compound, symmetry, system, functional, result
PBr2, P-1, -, r²SCAN+D3(BJ), mean electron effective mass 1.07 m_e
NiPd2Fe, P4/mmm, -, EAM (force field), shear modulus (Hill average) 50.50 GPa; Young's modulus (Hill average) 137.7 GPa; elastic constant C11 210.7 GPa; elastic constant C12 141.7 GPa; elastic constant C13 153.8 GPa; elastic constant C33 193.4 GPa
Co4FeSi, C2/m, -, MACE-MPA-0 (machine-learned potential), bulk modulus 205 GPa
Ga2ZnS2TeSe, P1, -0.8% uniaxial strain along [001], HSE06, volume 24.3 Å³/atom
Y4As3P, Pm-3m, on the lattice of Pu4As3P, PBEsol, theoretical band gap 0.00 eV
tin ditelluride, P63mc, -2% biaxial strain in the (0001) plane, r²SCAN+rVV10, lattice constant a 4.074 Å; lattice constant c 13.31 Å; density 6.487 g/cm³; mean distance to the nearest neighbour 2.947 Å; shortest distance from Sn to its first shell of neighbours 2.946 Å; longest distance from Sn to its first shell of neighbours 2.951 Å
Pb2Ir, Fm-3m, on the lattice of IrSn2, PBEsol, theoretical band gap 0.00 eV
TiZr3Rh4, Pmmm, on the lattice of TiZr3Co4, WC, density of states within about 0.2 eV of the Fermi level 0.861 states/eV per atom